Within DFT (PBEsol), a neutral Mg vacancy (V_Mg) (site 1 of 2) in MgZnSiO4 (space group C2/m) (28-atom host supercell, chemical potentials taken from the elemental phases) is found to have a ΔEf of 8.19 eV.
A neutral C interstitial in Y5AgCu2 (space group I4/mcm) (32-atom cell, from the pure elements) was studied in OFR2 (remark: doubtful: it includes the strain energy of another functional's geometry), where its ΔEf equals -0.43 eV.
A Se-for-Ni substitution (Se_Ni) (site 2 of 3) in Ba6Ni5O15 (space group R32) (1-in-5 replacement) was studied in r2SCAN+rVV10, where its total spin moment ms of the cell equals 4 Bohr magnetons and its maximum atom-resolved spin moment equals 1.599 Bohr magnetons.
Co2Ru4Ni6Cu3 (space group C2/m) was studied in DFT (PBEsol), where its net magnetization equals 0.23 μ_B/atom.
Within DFT-LDA, Ta2W3S8Se2 (space group Cm) is found to have a density of states N(E) averaged over approximately EF ± 0.4 eV of 0.255 states/eV per atom.
A Hg-for-Au substitution (Hg_Au) in Au2Cu (space group I4/mmm) (1-in-18 replacement) was studied in HSEsol, where its density of states N(E) averaged over approximately EF ± 0.4 eV equals 0.215 states/eV per atom.
Within r2SCAN meta-GGA, SmCo2B2 (space group I4/mmm) is found to have a net magnetization of 1.14 μ_B/atom.
A sheet of Hf2VS4Te2 (space group C2/m) (2-layer) was studied in PBEsol+DMFT, where its maximum PM-phase persistent d-shell moment equals 1.835 Bohr magnetons, its maximum instantaneous local moment of a d shell equals 2.322 Bohr magnetons and its quasiparticle mass enhancement equals 3.089.
Within HSE06 hybrid DFT, WMo2STe3Se2 (space group Cm) (remark: doubtful: it includes the strain energy of another functional's geometry) is found to have an energy of mixing ΔE_mix (reference states: WMo2SSe5 and WMo2STe5, both in space group Cm) of 3.683 meV per atom.
Within HISS, La4HfAs5 (space group I4) is found to have a density of states N(E) averaged over approximately EF ± 0.2 eV of 0.177 states/eV per atom.
Within r2SCAN meta-GGA, a (10-10) film of FePt2 (approx. thickness 15 Å, Os instead of the outermost Fe) is found to have a density of states N(E) averaged over approximately EF ± 0.2 eV of 0.699 states/eV per atom, a spin polarisation in the vicinity of the Fermi level of -14.80 % and a maximum atom-resolved spin moment of 3.385 Bohr magnetons.
La2CuZn4Ga3 (space group P-4m2) was studied in r2SCAN+SOC, where its density of states N(E) averaged over approximately EF ± 0.4 eV equals 0.435 states/eV per atom.